The etch step (*Si)2(*SiH)GeF + HF(g) + H2O(g) → (*Si)2GeF2 + *SiH2 + H2O(g) (HF breaking the Ge-Si dimer bond, with H2O as the proton's relay; Ge in place of the reacting Si atom) on Si(100)-(2×1), with one H on each dimer atom (1.18 nm² cell) was studied in transition-state theory on RPBE//r2SCAN+rVV10 (remark: r2SCAN+rVV10 missed its lab check on barriers), where its log10 of the first-order rate constant in s⁻¹ for reaction of the adsorbed reactant at 25 °C equals -17.8, its log10 of the first-order rate constant in s⁻¹ for reaction of the adsorbed reactant at 250 °C equals -5.2 and its log10 of the first-order rate constant in s⁻¹ for reaction of the adsorbed reactant at 600 °C equals 1.5.